DFT results

Task: estimate the PBE0-1/3 result for GeClF [Pnma].
Answer: calculated band gap 5.19 eV